Calculated properties

Crystal, Symmetry, Theory, Result
C9H19ClN2O2S2Si, Pc, r2SCAN+rVV10, calculated direct band gap 3.85 eV
Sr-Au-Ga compound Sr2Au6Ga3, #167, r²SCAN, modulus of elasticity in shear 26.9 GPa; Young's modulus E 73.2 GPa; transverse contraction ratio 0.36; theoretical density 11.4 g/cm^3; bulk modulus B 89.5 GPa; A_U 0.46